crystal & symmetry & case & theory & lattice thermal conductivity (k$_{L}$) [W/mK] & lattice thermal conductivity without isotope scattering [W/mK] & lattice thermal conductivity κ$_{L}$ for 100 nm grains [W/mK] & phononic thermal diffusivity [mm²/s] & volumetric specific heat at constant volume [MJ/(m³ K)] & anharmonic linewidth/frequency (heat-capacity-weighted, %) \\
\hline
rhombohedral NaNdSe$_{2}$ & R-3m & evaluated at temperature T = 300 K & r2SCAN+rVV10 & 3.5 & 3.6 & 2.8 & 2.4 & 1.49 & 1.9 \\